{"formula": "iron diantimonide", "sg": "I4/mcm", "case": "with the lattice vectors of FeBi2", "xc": "HSE06 hybrid DFT", "near-Fermi-level density of states (DOS, window half-width ≈ 0.2 eV) [states/eV per atom]": 0.387, "spin polarization near the Fermi level [%]": 16.19, "maximum local spin moment [Bohr magnetons]": 3.427}